Calculated properties

With r²SCAN+rVV10, we obtain for the reaction Si-O + HBr → Si-Br + H-O of one molecule with one Si-O bond in organosilicate glass (SiCOH) with CH3/Si = 2/3 (Si27C18O45H54 model) (at one 1.62 Å bond picked as typical, with the attacked Si bonded to 3 O and 1 C, and the leaving O to 2 Si at an angle of 150° to the bond, in the product) (remark: the glass is a bond-switching model) a QTAIM charge of the attacked Si center of 3.02 e, a q_Bader(leaving O) of -1.47 e, a net atomic charge of the molecule's Br from Bader analysis of -0.70 e and a net atomic charge of the transferred H from Bader analysis of 0.65 e.